First-principles data

| compound | space group | functional | shear modulus [GPa] | modulus of elasticity [GPa] | Poisson's ratio | density [g/cm^3] | B [GPa] | AU | observed |
|---|---|---|---|---|---|---|---|---|---|
| YAgAl₂ | R3̄m | DFT (r2SCAN) | 53.2 | 134 | 0.26 | 5.34 | 91.1 | 0.07 | - |
| SrSO₄ | P2₁/c | DFT (r2SCAN) | 33.6 | 86.3 | 0.28 | 3.82 | 65.2 | 0.59 | SrSO4 (celestine, Pnma): density = 4 g/cm³; SrSO4 (celestite, Pnma): shear modulus = 21.5 GPa (single crystal, 298 K, isotropic aggregate value), Poisson's ratio = 0.38, bulk modulus = 81.9 GPa |
| Hf₂MoCo | P4/mmm | DFT (r2SCAN) | 66.0 | 173 | 0.31 | 12.5 | 155 | 0.15 | - |
| CuScTeO₆ | P4₂nm | DFT (r2SCAN) | 89.6 | 231 | 0.29 | 5.53 | 180 | 1.2 | - |
| ScCoAl₅ | P4/mmm | DFT (r2SCAN) | 81.5 | 196 | 0.20 | 3.55 | 109 | 0.04 | - |
| CaNi₃In₂ | P6/mmm | DFT (r2SCAN) | 54.3 | 138 | 0.27 | 7.02 | 95.4 | 0.14 | - |
| MgAu2 | I4/mmm | DFT (r2SCAN) | 22.1 | 62.0 | 0.40 | 13.2 | 104 | 13 | - |
| ZrTi₂Pd₄As₄ | Pm | DFT (r2SCAN) | 51.4 | 137 | 0.33 | 7.96 | 133 | 0.32 | - |
| BaGa₃Ge | I4mm | DFT (r2SCAN) | 32.5 | 81.3 | 0.25 | 6.14 | 54.1 | 1.0 | - |
| Y2TaRu5Si2 | P4/mbm | DFT (r2SCAN) | 108 | 275 | 0.27 | 9.47 | 201 | 0.06 | - |
| Ag₃Ga₂Al₆ | R3̄m | DFT (r2SCAN) | 16.6 | 47.1 | 0.41 | 5.74 | 90.8 | 2.3 | - |
| Sr₂Ir₃PdSi₄ | P4̄m2 | DFT (r2SCAN) | 36.2 | 100 | 0.38 | 9.05 | 138 | 1.2 | - |
| La₄As₂O₄S₅ | P1 | DFT (r2SCAN) | 21.6 | 57.4 | 0.33 | 4.89 | 51.3 | 3.3 | - |
| Ir₂GaAl | P4/mmm | DFT (r2SCAN) | 89.3 | 239 | 0.34 | 14.7 | 250 | 0.34 | - |
| AgPdIrO₆ | P3̄1c | DFT (r2SCAN) | 33.7 | 91.4 | 0.36 | 7.82 | 91.5 | 3.3 | - |
| Sc₂AsP | P6₃/mmc | DFT (r2SCAN) | 65.5 | 160 | 0.22 | 4.08 | 96.7 | 0.11 | - |
| Ba₃IrPt | R3̄m | r2SCAN+rVV10 | 6.1 | 16.8 | 0.37 | 6.51 | 17.6 | 8.9 | - |
| Ca2ScHfSb4 | P2/m | r2SCAN+rVV10 | 28.3 | 72.9 | 0.29 | 5.87 | 57.8 | 2.3 | - |
| Ni₂SnGe | Pbcm | DFT (r2SCAN) | 45.6 | 122 | 0.34 | 8.44 | 120 | 4.4 | - |
| V₄Ir₅Ga | P4/mmm | DFT (r2SCAN) | 132 | 340 | 0.29 | 14.9 | 268 | 0.53 | - |
| Tb | P6₃/mmc | DFT (r2SCAN) | 25.4 | 62.5 | 0.23 | 8.16 | 38.7 | 0.09 | Tb (hcp, P63/mmc): Young's modulus = 57.5 GPa; Tb (hexagonal, P63/mmc): density = 8.27 g/cm³ (293 K); Tb (α, P63/mmc): Poisson's ratio = 0.261 (298 K); Tb (α, close-packed hexagonal, P63/mmc): shear modulus = 22.1 GPa (300 K); Tb (α, hcp, P63/mmc): bulk modulus = 39.9 GPa (isothermal) |
| ZnAl | R-3m | DFT (r2SCAN) | 29.0 | 78.5 | 0.35 | 5.03 | 89.8 | 1.8 | - |
| Sc₃ZrN₃ | I4̄3m | DFT (r2SCAN) | 115 | 279 | 0.22 | 4.76 | 165 | 0.11 | - |
| Y₈SiTe₄S₃ | R3̄m | r2SCAN+rVV10 | 48.0 | 119 | 0.24 | 5.51 | 77.1 | 1.0 | - |
| GaVMoO₆ | P4₂nm | r2SCAN+U | 121 | 312 | 0.29 | 5.59 | 245 | 0.88 | - |
| Ca3YMg4 | P4/mmm | DFT (r2SCAN) | 18.5 | 46.1 | 0.25 | 2.10 | 30.1 | 2.6 | - |
| Ti3VC2Sb2 | P3m1 | DFT (r2SCAN) | 78.2 | 200 | 0.28 | 6.60 | 152 | 0.41 | - |
| ScZr₂InB | P4/mmm | DFT (r2SCAN) | 83.7 | 199 | 0.19 | 5.81 | 107 | 0.16 | - |
| Y6MnSb2 | P-62m | r2SCAN+rVV10 | 38.6 | 95.4 | 0.24 | 5.50 | 59.4 | 0.25 | - |
| Hf₆Pd₇Al₁₆ | Fm3̄m | DFT (r2SCAN) | 88.4 | 220 | 0.24 | 8.00 | 143 | 0.11 | - |
| Rh₃PdSn₄ | Pm | DFT (r2SCAN) | 41.2 | 111 | 0.35 | 9.79 | 115 | 3.4 | - |
| Sr₂CaPd₉ | R3̄m | DFT (r2SCAN) | 37.6 | 101 | 0.34 | 8.54 | 107 | 0.17 | - |